Calculated properties

At the AM05 level, LiAl5S8 in F-43m shows a softest optical mode frequency at q = 0 (negative if unstable) of 120.6 1/cm.

At the GLLB-SC level, trigonal TiSi2C3 in P3m1, #156 (biaxially strained by -4.5% in the (0001) plane) shows an electron effective mass m* of 0.77 m0.

At the PBEsol level, orthorhombic calcium thiogallate in Cccm, #66 (uniaxially strained by -0.75% along [100]) shows an electron effective mass m* of 0.46 m0.

At the SevenNet-0 (machine-learned potential) level, orthorhombic EuCd2Ag3 in Cmmm, #65 shows a softest optical mode frequency at q = 0 (negative if unstable) of 39.86 1/cm.

According to r2SCAN, TiMo3N2 in Imm2 has a V/N of 11.9 A^3/atom.

At the PET-MAD-S 1.6 (machine-learned potential) level, rhombohedral MgZnO2 in R3m, #160 (8 GPa) shows a V/N of 11.2 A^3/atom.

At the r2SCAN level, trigonal Nb2Pb4C3Ge3 in P3m1, #156 shows a V/N of 22.3 A^3/atom.

According to LDA, rhombohedral BiSbTe3 in R3m, #160 (+3% shear, axes [11-20] and [1-100]) has a strain energy Es of 2.861 meV per atom and a τ_shear of 0.948 GPa.

According to PBE0@PBE, monoclinic In2GaAlO6 in Cm, #8 has a computed band gap Eg of 4.52 eV.

According to PBE, K2TiMoO6 in P4/mmm (at 15 GPa) has a computed band gap Eg of 0.00 eV.

At the PBEsol level, HfSi3C4 in P3m1 shows a V/N of 11.6 A^3/atom.

At the PBEsol level, LaCrGe2 in Cmcm (+1.12% shear strain between [100] and [001]) shows a N(E) within ~0.2 eV of EF of 0.633 states/eV per atom, a spin polarization near the Fermi level of -13.77 %, a maximum local spin moment of 2.723 Bohr magnetons, a strain energy Es of 0.151 meV per atom and a τ_shear of 0.210 GPa.

According to r2SCAN+rVV10, In2AlAsSb2 in P3m1 (+3% biaxial strain in the (0001) plane) has a strain energy Es of 17.75 meV per atom and a direction-averaged in-plane stress σip (positive for tension) of 2.979 GPa.

At the SCAN level, monoclinic MgSnZn2O4 in C2/m, #12 (remark: doubtful: it includes the strain energy of another functional's geometry) shows a formation energy of -1.65 eV per atom.

At the PBEsol level, MoFe2B4 in Immm (+1.5% uniaxial strain along [001]) shows a total magnetic moment per atom of 0.20 Bohr magnetons per atom.

At the r2SCAN level, monoclinic Li4ZrCO6 in C2, #5 (remark: doubtful) shows a directionally averaged hole effective mass (harmonic mean) of 2.157 m0.